1. SnGe in P63mc: HSE06 (remark: doubtful: it includes the strain energy of another functional's geometry) energy of mixing from Ge and Sn in the P63/mmc structure 32.19 meV/atom
2. ordered Sn₀.₃₇₅Ge₀.₆₂₅ in Cm: HSE06 (remark: doubtful: it includes the strain energy of another functional's geometry) energy of mixing from Ge and Sn in the P63/mmc structure 48.49 meV/atom